* SrIn₅ in Cmmm, (100) face, 7.0 Å film: r²SCAN ⟨dNN⟩ 3.195 angstrom, z_max − z_min of the slab's atomic positions 5.566 angstrom, minimum nearest-neighbour distance 3.079 angstrom
* SrRuPb₂O₆ in P2₁/c, (001) face, 12.4 Å film: PBEsol ⟨dNN⟩ 2.050 angstrom, z_max − z_min of the slab's atomic positions 11.68 angstrom, minimum nearest-neighbour distance 1.827 angstrom
* IrRhIn2 in Fm-3m, (110) surface, 11.3 Å film: r²SCAN ⟨dNN⟩ 2.730 angstrom, z_max − z_min of the slab's atomic positions 9.475 angstrom, minimum nearest-neighbour distance 2.663 angstrom
* Mn₂GeO₄, (010) film, about 14 Å thick, with Mg for the outermost Mn: PBEsol ⟨dNN⟩ 1.938 angstrom, z_max − z_min of the atomic positions 12.52 angstrom, shortest interatomic distance between a substituted site and the remainder of the film 1.893 angstrom